Computed values

Crystal; Case; Functional; Remark; Result
a 3-layer stack of H-MoTe2 in AbA BcB CaC stacking; sites lettered from the bottom, anions in capitals; r2SCAN+rVV10; -; a (constrained to the monolayer lattice constant a_ML) 3.536 Å
bilayer of WSSe (S-W-Se from the bottom) on MoSSe (S-Mo-Se from the bottom) sliding from AbA BcB to AbA CaC stacking; bottom-up stacking notation, uppercase anions, strained into a commensurate 1×1 cell; LDA; not checked against measurements; "in-plane lattice constant 3.186 Å; shift in the vacuum electrostatic potential step, Δ(V_above − V_below) 151.2 mV; out-of-plane 2D switchable polarisation (magnitude of ΔP_z/2) 0.670 pC/m; sliding barrier (out of AbA BcB stacking) 22.87 meV per unit cell; sliding barrier per area (out of AbA BcB stacking) 2.601 meV/Å²; sliding energy barrier from AbA CaC stacking 14.48 meV per unit cell"